compound, symmetry, functional, energy spacing of the two uppermost valence bands [eV]
monoclinic BaCa₂GeBr₈, P2/m, r²SCAN+rVV10, 0.56
HgSnI2, R3m, r²SCAN+rVV10, 1.65
Bi4(P2Se6)3, P-1, r²SCAN+rVV10, 0.01
WMoTe2Se2, P-3m1, r²SCAN+rVV10, 0.11
orthorhombic YWN₃, Cmcm, DFT-r2SCAN, 0.21
tetragonal Ca₅Bi₃F, I4/mcm, r²SCAN+rVV10, 0.00
erbium gallium garnet (Er₃Ga₅O₁₂), -, DFT-r2SCAN, 0.00
monoclinic CsBaNbO₄, P2₁/m, r²SCAN+rVV10, 0.00
orthorhombic CaMg₃O₄, Pmmm, DFT-r2SCAN, 0.00
orthorhombic AgIO₂F₂, Cmcm, r²SCAN+rVV10, 0.00
monoclinic C₁₆H₁₄I₂N₂, P2₁/c, r²SCAN+rVV10, 0.00
tetragonal CH₃O₇PrS, P4₃, r²SCAN+rVV10, 0.05